1. Bi4SO3Te2 in C222: r²SCAN volume 22.2 Å³/atom